compound & space group & system & functional & result \\
\hline
Eu2Co3Ni9As7 & P-6, No. 174 & - & PBE+U & formation energy -0.43 eV per atom \\
AuTlTe2 & I-4m2, No. 119 & -2.25% biaxial (001) strain at constant perpendicular cell length & r2SCAN & density of states within about 0.2 eV of the Fermi level 0.500 states/eV per atom; mean Fermi velocity 6.378 10⁵ m/s; energy relative to the unstrained cell 6.340 meV/atom; mean in-plane stress, positive in tension -1.642 GPa \\